According to HSE06 ΔSCF, a Si atom (bonded to 1 O at 1.64 Å, 2 N at 1.76 to 1.77 Å and 1 C at 1.85 Å; 3.5 Å from the defect's centre; 0.8 Å into the 4H-SiC from the interface) at interstitial H (charge -1; 3.8 Å into the 4H-SiC from the interface) in a stack of nitrided SiO2 on 4H-SiC(11-20) (remark: atoms' shifts narrowly missed their lab check; one small model of the interface; the frozen core made Si's shifts 12% too large in test molecules) has a Si 2p binding energy shift with respect to the same atom without the defect of -0.53 eV.